First-principles data

LDA predicts that TaW2Mo8 [C2/m] has a density of states within about 0.4 eV of the Fermi level of 0.568 states/eV per atom.

r²SCAN+D3(BJ) gives a neutral Se vacancy in TaMo3S7Se [P3m1] (48-atom cell) a density of states within about 0.4 eV of the Fermi level of 0.223 states/eV per atom.

r²SCAN+D3(BJ) gives a neutral W vacancy (4-fold site) in W2V2S5Te3 [Pm] (24-atom cell) a density of states within about 0.4 eV of the Fermi level of 0.502 states/eV per atom.

PBEsol predicts that Ir substituting for Mo (site 1 of 2) in δ-MoN [P63mc] (4.17% Ir) has a density of states within about 0.4 eV of the Fermi level of 0.399 states/eV per atom.

HSE06 predicts that O_{C} (site 4 of 5) in Ta₅TiC₅Si [Cm, No. 8] (6.67% O-doped) has a density of states within about 0.4 eV of the Fermi level of 0.291 states/eV per atom.

MS-B86bl predicts that neutral V_{Ba} in intermetallic BaAg₂Al₂ [I4/mmm, No. 139] (25-atom supercell) has a density of states within about 0.4 eV of the Fermi level of 0.534 states/eV per atom.

r²SCAN predicts that intermetallic La₂Rh₂Au [P2/m, No. 10] has a density of states within about 0.4 eV of the Fermi level of 0.585 states/eV per atom, a shear modulus (Hill average) of 17.98 GPa, a Young's modulus (Hill average) of 50.37 GPa, a Poisson's ratio (Hill average) of 0.401, a longitudinal speed of sound in a polycrystal of 3.337 km/s and a transverse speed of sound in a polycrystal of 1.359 km/s.

HSE06 predicts that neutral Cᵢ in intermetallic RhZn₇ [Fm3̄m, No. 225] (32-atom supercell) has a density of states within about 0.4 eV of the Fermi level of 0.228 states/eV per atom.

r²SCAN predicts that Zn substituting for Fe in edgarite (Nb3FeS6) [P6322] (1 in 4) (remark: doubtful: the run may have ended in a false, metastable or unconverged electronic or spin state) has a density of states within about 0.4 eV of the Fermi level of 0.265 states/eV per atom, a spin polarisation near the Fermi level of 35.94 %, a net spin moment of the cell of 2.732 μB and a largest spin moment on one atom of 1.432 μB.

MS-PBEl gives Ti_{Sc} (next to 2 As and 3 S) in Sc₈As₄S₃ [C2/m, No. 12] (sublattice concentration 1/16) a density of states within about 0.4 eV of the Fermi level of 0.415 states/eV per atom.

r²SCAN+SOC gives Ca3Pd2Au7 [C2/m] a density of states within about 0.4 eV of the Fermi level of 0.363 states/eV per atom.

WC gives Pt [Fm3̄m, No. 225] a density of states within about 0.4 eV of the Fermi level of 1.560 states/eV per atom.